{"formula": "interstitially incorporated O2 molecule in amorphous InGaZnO4 prepared by melt quenching at 3 K/ps", "case": "adjacent to a void, where the charge 0 state is a triplet O2 molecule with no metal bound to either O", "xc": "DFT (r2SCAN)", "remark": "a learned potential made the glass; not checked against measurements, and a related check on crystals missed; one site in one model; includes a lasting rearrangement of the glass", "charge-state transition level (0/2-) under the CBM [eV]": 0.07, "charge-state transition level (0/-) under the CBM [eV]": 0.17, "charge-state transition level (-/2-) under the CBM [eV]": -0.04}